DFT results

When CsRbGeBr2Cl2 (I4mm) is calculated with DFT (LDA), the CBM effective mass is 0.14 m0.
When In₂Al₃As₅ (Imm2, #44) is calculated with DFT (r2SCAN), the CBM effective mass is 0.10 m0.
We ran MS1 on Ti2SnO6 (P-31m) and found that its CBM effective mass is 0.85 m0.
We ran r2SCAN+D3(BJ)-ATM on Cs₂MgI₄ (I4/mmm, #139) and found that its CBM effective mass is 0.48 m0.
We ran DFT (PBEsol) on Ca5Se4Te (I4/m) (remark: doubtful) and found that its CBM effective mass is 0.37 m0.
We ran DFT (PBEsol) on Fr₂AgYBr₂Cl₄ (I4/mmm, #139) and found that its CBM effective mass is 0.32 m0.
We ran DFT (PBEsol) on Cd₂Mg₃ZnS₆ (Cm, #8) and found that its CBM effective mass is 0.19 m0.
We ran r2SCAN+rVV10 on HgSiF₆ (R3̄, #148) and found that its CBM effective mass is 0.66 m0.
When ZnAl₂SnN₄ (I4̄, #82) is calculated with DFT (PBEsol), the CBM effective mass is 0.20 m0.
When Na₄Cu₂PSb (Amm2, #38) is calculated with DFT (LDA), the CBM effective mass is 0.25 m0.
We ran DFT (r2SCAN) on Mg₂CdZnO₄ (P4̄m2, #115) and found that its CBM effective mass is 0.29 m0.
We ran DFT (r2SCAN) on K₂ThSnSe₂S₂ (P2/m, #10) and found that its CBM effective mass is 0.82 m0.
We ran DFT (r2SCAN) on Sr₂CdBiSb (Cmc2₁, #36) and found that its CBM effective mass is 0.08 m0.
When Na₂Li₂PtO₄ (C2/m, #12) is calculated with mBEEF (remark: doubtful: the cell isn't fully relaxed), the CBM effective mass is 2.08 m0.
We ran DFT (r2SCAN) on AlIn2AuO6 (P-1) (remark: doubtful) and found that its CBM effective mass is 2.03 m0.
When Y₂OS₂ (Ibam, #72) is calculated with DFT (LDA), the CBM effective mass is 0.36 m0.